Ga₅As₃Sb₂ (R3m), at 4 GPa / PBE / (V − V_0)/V_0: -6.338 %
Bi₃In₅ (I4/mcm), at 4 GPa / r2SCAN / (V − V_0)/V_0: -7.329 %
Co2NiSi6 (P-3m1), at 8 GPa / r2SCAN / (V − V_0)/V_0: -3.744 %
WHfO₅ (I4mm), at 1.5 GPa / PBE / (V − V_0)/V_0: -1.197 %
CuLaNCl (R3m), at 1.5 GPa / PBE / (V − V_0)/V_0: -2.343 %
SnTiBa₂O₆ (P4/mmm), at 10 GPa / PBEsol / (V − V_0)/V_0: -5.236 %
Ge₃C (P3m1), at 12 GPa / LDA / (V − V_0)/V_0: -9.552 %
Al₂Mo₃Ti₃C₄ (P3m1), at 2.5 GPa / r2SCAN / (V − V_0)/V_0: -1.194 %
Sn₂RbCsCl₆ (P4/mmm), at 2 GPa / PBEsol / (V − V_0)/V_0: -6.484 %
InSc₂N₃ (P3̄m1), at 4.5 GPa / PBE / (V − V_0)/V_0: -2.274 %
AgNaB₂Se₄ (I422), at 2 GPa / PBEsol / (V − V_0)/V_0: -3.691 %
ScLa₃Ge₃ (P6̄m2), at 4.5 GPa / LDA / (V − V_0)/V_0: -6.427 %